Simulation summary

The (101) surface of AgPbSeF (P4/nmm) (11.2 Å film) was studied in r2SCAN+SOC, where its conduction band minimum below the vacuum level equals 4.08 eV.
Within HSE12s, a sheet of HfZr2S3Te3 (P1) (1 layer) (remark: doubtful: this k-mesh is coarse for a metal) is found to have a conduction band minimum below the vacuum level of 4.94 eV.
A (110) thin film of BaInTaO5 (slab thickness of about 11 Å, indexed in the ordered cell, Ba atoms nearest the surface replaced with Ca) was studied in HISS, where its conduction band minimum below the vacuum level equals 3.01 eV.
The (100) surface of tetragonal Mg2CdZn2S5 (I-4m2) (slab thickness = 7.8 Å) was studied in PBEsol, where its conduction band minimum below the vacuum level equals 3.77 eV.
Within r²SCAN, a sheet of Li2PdBr6 (P-31m) (2 layers) is found to have a conduction band minimum below the vacuum level of 5.85 eV.
The (11-20) surface of rhombohedral B2PSb (R3m) (slab thickness = 8.6 Å) was studied in vdW-DF-cx, where its conduction band minimum below the vacuum level equals 4.72 eV.
Within r²SCAN, the (100) surface of InGa4Sb5 (I-4) (19.6 Å film) is found to have a conduction band minimum below the vacuum level of 3.97 eV.
The (10-10) surface of trigonal Li3LaAs2 (P-3m1) (slab thickness = 18.7 Å) was studied in AM05, where its conduction band minimum below the vacuum level equals 3.42 eV.